Simulation summary

| Compound | System | Theory | Remark | Nuclear quadrupole interaction constant C_Q(¹¹⁵In) [MHz] |
|---|---|---|---|---|
| amorphous indium gallium zinc oxide with an atomic ratio of In:Ga:Zn = 5:1:6 | In atom (bonded to 5 O; 3.98 Å from the defect) at an O vacancy (charge +2; the missing O was bonded to 4 In; nearest metals In at 1.7 Å, In at 2.1 Å, In at 2.3 Å, In at 2.5 Å and Zn at 3.2 Å) | HSE06 on r2SCAN geometries | such values missed their lab check, which had only other elements; a learned potential made the glass; includes a lasting rearrangement of the glass | -240 |
| amorphous InGaZnO₄ with a low mass density of 5.24 g cm⁻³ | In atom (bonded to 6 O; 3.40 Å from the defect) at an O vacancy holding two H (charge 0; as two H on metals; the missing O was bonded to 1 In, 1 Ga and 1 Zn; nearest metals Ga at 1.7 Å, Zn at 1.8 Å, In at 2.7 Å, Zn at 2.8 Å and In at 3.5 Å) | HSE06 on r2SCAN geometries | such values missed their lab check, which had only other elements; a learned potential made the glass | 211 |
| amorphous In-Ga-Zn oxide (In:Ga:Zn = 2:1:1) | In atom (bonded to 6 O; 3.13 Å from the defect) at interstitial H (charge +1; as a hydroxyl; nearest metals Ga at 2.5 Å, Zn at 2.6 Å, In at 2.7 Å, Zn at 2.8 Å and In at 3.0 Å) | HSE06 on r2SCAN geometries | such values missed their lab check, which had only other elements; a learned potential made the glass; includes a lasting rearrangement of the glass | 276 |
| amorphous indium gallium zinc oxide with an atomic ratio of In:Ga:Zn = 1:3:2 | In atom (bonded to 5 O; 3.41 Å from the defect) at interstitial H (charge +1; as a hydroxyl; nearest metals Ga at 2.5 Å, Zn at 2.6 Å, Zn at 2.6 Å, Zn at 2.7 Å and Zn at 2.7 Å) | LAK on r2SCAN geometries | such values missed their lab check, which had only other elements; a learned potential made the glass | 326 |